Calculated properties

1. monoclinic HfO2 (space group P21/c), La on Hf's site next to Y on Hf's site, charge -1, spin 1/2, about C1 symmetry, nucleus: La with 7 O at 2.24 to 2.44 Å, part of the defect, 2.3 Å from the atom with the most spin: r2SCAN on HSE06 geometries (remark: this charge is never the stable one) Voronoi spin population of the atom 0.034 electrons